Computed values

With LAK, we obtain for SrCaTi2O6 [Fm-3m] (remark: doubtful: the cell and its end members may not have kept one structure) a mixing energy relative to SrTiO3 and CaTiO3 in the Pm-3m structure of 3.160 meV per atom.